Computed values

Task: estimate the r2SCAN meta-GGA result for double perovskite Pb$_2$MgTeO$_6$ (space group Fm$\bar{3}$m).
Answer: bulk modulus B 138 GPa

Task: estimate the r2SCAN meta-GGA result for Sr$_4$Bi$_6$O$_{19}$ (space group I23).
Answer: bulk modulus B 54 GPa

Task: estimate the r2SCAN meta-GGA result for Ba$_2$Al$_2$O$_5$ (space group Imma).
Answer: bulk modulus B 128 GPa

As measured, BaTiO3 (Pm-3m) has a bulk modulus of 200 GPa (cubic perovskite).
Task: estimate the r2SCAN meta-GGA result for cubic BaTiO3 (space group Pm-3m).
Answer: bulk modulus B 181 GPa

As measured, WO3 (P21/c) has a bulk modulus of 27 GPa.
Q: What does r2SCAN meta-GGA give for tungsten trioxide (space group P4/nmm)?
A: The bulk modulus B is 149 GPa.

Q: What does r2SCAN meta-GGA give for Hf2Ir (space group Fd-3m)?
A: The bulk modulus B is 166 GPa.

Task: estimate the r2SCAN meta-GGA result for La$_5$NiPb$_3$ (space group P6$_3$/mcm).
Answer: bulk modulus B 49 GPa

Q: What does r2SCAN meta-GGA give for Ba6Zn7F26 (space group C2/m)?
A: The bulk modulus B is 69 GPa.

Task: estimate the r2SCAN meta-GGA result for LaZnGa (space group P63/mmc).
Answer: bulk modulus B 63 GPa

Q: What does r2SCAN meta-GGA give for ditantalum boride (space group I4/mcm)?
A: The bulk modulus B is 260 GPa.

Q: What does r2SCAN meta-GGA give for bismuth niobate (space group Cmc2$_1$)?
A: The bulk modulus B is 71 GPa.

Task: estimate the r²SCAN+U result for BaCrF$_6$ (space group C2/m).
Answer: bulk modulus B 59 GPa